Ba-Ti-Bi compound BaTiBi3 (P63/mmc, no. 194), (10-10) face, 6.5 Å thick film
functional: DFT (r2SCAN)
work function φ: 3.81 eV

La2YSc (R3m), (11-20) surface, 7.0 Å film
functional: DFT (r2SCAN)
work function φ: 2.81 eV

Co-Pt compound CoPt2 (Cmcm, no. 63), (001) face, 7.6 Å thick film
functional: optPBE-vdW
DOS within ~0.2 eV of E_F: 1.405 states/eV per atom
spin polarization near the Fermi level: -46.96 %
highest spin moment of any atom: 1.959 μB

HfSi3Ge3C7 (Cm, no. 8)
functional: GFN1-xTB (tight binding)
electron effective mass: 0.78 m_e

Cr2InTe4 (chromium indium telluride) (I41/amd, no. 141), point defect Ni_Cr, 1 of 8 replaced
functional: DFT (r2SCAN)
ΔE_sub: 0.91 eV

VNiP (P-62m), neutral V-on-P antisite (9-fold site), 27-atom cell
functional: HISS
DOS within ~0.4 eV of E_F: 0.322 states/eV per atom

Ag3TeSe4 (110) surface (Pmn21, no. 31), 11.0 Å thick film
functional: r2SCAN+SOC
remark: doubtful: it includes the strain energy of another functional's geometry
surface energy: 0.08 J/m²

La-Tl compound La5Tl3 (I4/mcm, no. 140)
functional: hybrid DFT (HSE06)
calculated bandgap energy: 0.00 eV